compound, symmetry, case, method, remark, result
W4Cr9, R-3m, -, DFT-PBEsol, -, heat of formation 0.07 eV atom⁻¹
ordered PtS₁.₅Se₀.₅, P2/m, "2D sheet, 1 layer", HSE06+D3, -, calculated minimum direct energy gap 2.483 eV
Pt8Pd, -, "(110) film, about 12 Å thick ({100} on the underlying cubic axes)", DFT-PBEsol, -, mean density of states in a window of roughly ±0.2 eV centred on E_F 1.841 states/eV per atom
Ag₂Al, P-62m, "Alᵢ⁰ defect, 27-atom cell", SG4, -, mean density of states in a window of roughly ±0.4 eV centred on E_F 0.253 states/eV per atom
epsilon-FeSi-type NiSi, -, "Mg_Ni defect, 1 in 16", HSE12s, -, mean density of states in a window of roughly ±0.4 eV centred on E_F 0.279 states/eV per atom
CoCu5Al4, C2/m, "(010) surface, 7.9 Å film", BEEF-vdW, doubtful, work function φ 4.81 eV
Y₃Pt₂Ni, P4/mmm, "Cu_Ni defect, 25% Cu", DFT-PBEsol, "doubtful: the k-mesh, or the interpolation on it, may be too coarse", mean density of states in a window of roughly ±0.4 eV centred on E_F 0.632 states/eV per atom
CsK₂ScP₂O₈, P-3m1, "Sr_K defect, 1 in 4", DD-r2SCANH, doubtful, total spin moment per cell 1 μB
AlGeP, P3m1, "(11-20)-oriented surface, 7.8 Å film", TM, -, E_vac − E_CBM 4.54 eV
AuCu₅, Cmmm, "(100)-oriented surface, 3.7 Å film", DFT-HSE06, -, mean density of states in a window of roughly ±0.2 eV centred on E_F 0.250 states/eV per atom
Cd₂Hg₂ZnS₅, Cm, "(010)-oriented surface, 4.1 Å film", DFT-PBEsol, -, calculated band gap 1.76 eV
RuRh₂, I4/mmm, "(001)-oriented surface, 5.7 Å film", HISS, doubtful: it includes the strain energy of another functional's geometry, E_surf 2.56 J/m^2